crystal, space group, case, theory, remark, result
rhodium aluminide, Pm-3m, "antiphase boundary with (110) as its boundary plane, displacement vector 1/2[1-11], after lateral sliding from the ideal structure, 3% compressive strain normal to the plane, including work against that constant stress", LDA on r²SCAN geometries, the same calculation in r2SCAN missed its lab check, planar fault energy 932 mJ/m²
the reaction Ru(acac)3* → Ru(CH3C(O)CHC(CH2)O)(acac)2* + H* on Ru(0001), -, acac: acetylacetonate, harmonic transition-state theory on RPBE//rev-vdW-DF2, "close to its periodic image, so may depend on the cell's size", base-10 logarithm of the per-site reverse rate constant in s⁻¹ at 300 °C and unit coverages 7.6
"freestanding HfO2 membrane with (111) faces and 5 cation layers, derived from the polar oIII polymorph (Pca2_1)", -, "polar axis c, in-plane lattice relaxed, with areas as cut, with 1 × (OH⁻ added on the positive face and H⁺ added on the negative face) per 45 Å² cell", r²SCAN+rVV10, not checked against measurements, average M–(μ_2-OH) bond length at the P− surface 2.17 Å; mean Bader charge on OH bonded to 2 cations at the negative polar face -0.70 e
ScCuSi, Pnma, "r²SCAN meta-GGA geometry, axes labelled c, a, b from longest to shortest", PBEsol, -, average Fermi velocity 3.05 ×10⁵ m/s